First-principles data

DFT-r2SCAN gives rhombohedral zinc monoselenide (R3m, rhombohedral) (+2% biaxial strain in (0001), no Poisson relaxation) a strain energy of 8.512 meV per atom and an average in-plane stress (σ_xx + σ_yy)/2 (tensile > 0) of 2.864 GPa.
DFT-PBEsol gives rhombohedral ordered Cd₀.₄Zn₀.₆S₀.₂Se₀.₈ (R3m, rhombohedral) (under biaxial strain of -1.5% in the (11-20) plane) a strain energy of 3.504 meV per atom and an average in-plane stress (σ_xx + σ_yy)/2 (tensile > 0) of -1.565 GPa.
BEEF-vdW gives orthorhombic AsCaP₃Pd₂ (Imm2, orthorhombic) (under biaxial strain of +1.2% in the (001) plane) a strain energy of 2.931 meV per atom and an average in-plane stress (σ_xx + σ_yy)/2 (tensile > 0) of 1.889 GPa.
PET-OMAD-S+D3(BJ) (machine-learned potential) predicts that NiAs-type baria (under biaxial strain of -2% in the (10-10) plane) has a strain energy of 6.395 meV per atom and an average in-plane stress (σ_xx + σ_yy)/2 (tensile > 0) of -2.624 GPa.
DFT-PBEsol predicts that delafossite silver aluminium oxide (R-3m, rhombohedral) (under biaxial strain of +0.5% in the (0001) plane) has a strain energy of 0.476 meV per atom and an average in-plane stress (σ_xx + σ_yy)/2 (tensile > 0) of 1.805 GPa.
SevenNet-0 (machine-learned potential) gives monoclinic ordered K₀.₅Na₀.₅NbO₃ (Pm, monoclinic) (under biaxial strain of -1.5% in the (001) plane) (remark: doubtful) a strain energy of 2.729 meV per atom and an average in-plane stress (σ_xx + σ_yy)/2 (tensile > 0) of -2.027 GPa.
DFT-r2SCAN predicts that tetragonal Li₅PS (P4/mmm, tetragonal) (+1.6% strain applied along the [001] axis) has a strain energy of 0.699 meV per atom and a uniaxial stress (+ tensile, − compressive) of 0.995 GPa.
DFT-PBEsol predicts that monoclinic BiGaO₃ (Cm, monoclinic) (under biaxial strain of -1% in the (001) plane) has a strain energy of 1.990 meV per atom and an average in-plane stress (σ_xx + σ_yy)/2 (tensile > 0) of -2.374 GPa.
optB88-vdW predicts that tetragonal Al₂BInN₄ (P-42m, tetragonal) (+3% biaxial strain in (001), no Poisson relaxation) has a strain energy of 25.01 meV per atom and an average in-plane stress (σ_xx + σ_yy)/2 (tensile > 0) of 12.26 GPa.
DFT-PBEsol gives tetragonal ordered Mg₀.₅Hg₀.₅Te (P-4m2, tetragonal) (under biaxial strain of -1% in the (001) plane) a strain energy of 0.803 meV per atom and an average in-plane stress (σ_xx + σ_yy)/2 (tensile > 0) of -0.383 GPa.
Stillinger-Weber (force field) gives rhombohedral ordered Hg₀.₈Cd₀.₂Se₀.₂Te₀.₈ (R3m, rhombohedral) (applied [11-20]–[0001] shear of +1.2%) a strain energy of 0.211 meV per atom and a stress in shear of 0.177 GPa.
DFT-PBEsol gives orthorhombic indium(II) sulfide (Pnnm, orthorhombic) (under biaxial strain of -1% in the (100) plane) a strain energy of 0.887 meV per atom and an average in-plane stress (σ_xx + σ_yy)/2 (tensile > 0) of -0.610 GPa.
PET-MAD-S 1.6+D3(BJ) (machine-learned potential) gives layered lithium cobaltate (+3.6% uniaxial deformation along [1-100], cell otherwise fixed) a strain energy of 10.89 meV per atom and a uniaxial stress (+ tensile, − compressive) of 12.21 GPa.
DFT-r2SCAN predicts that triclinic Al₂Be₂NP₅Si₂ (P1, triclinic) (-2.4% strain applied along the [100] axis) has a strain energy of 5.335 meV per atom and a uniaxial stress (+ tensile, − compressive) of -4.467 GPa.
DFT-r2SCAN gives rhombohedral yttrium monoaluminate (R-3c, rhombohedral) (+2.4% biaxial strain in (0001), no Poisson relaxation) a strain energy of 18.94 meV per atom and an average in-plane stress (σ_xx + σ_yy)/2 (tensile > 0) of 12.36 GPa.
DFT-r2SCAN predicts that orthorhombic AtH₄N (Imm2, orthorhombic) (+2% biaxial strain in (001), no Poisson relaxation) has a strain energy of 1.008 meV per atom and an average in-plane stress (σ_xx + σ_yy)/2 (tensile > 0) of 0.449 GPa.